{"formula": "Ba2CaB2S6", "sg": "C2/m", "xc": "HISS", "effective mass of electrons [m_0]": 0.74}